[vdW-DF2] tetragonal MoBa2O4 [I4/mmm], neutral Mo vacancy, 35-atom host supercell, chemical potentials taken from the elemental phases (remark: doubtful: it includes the strain energy of another functional's geometry): energy of formation = 1.83 eV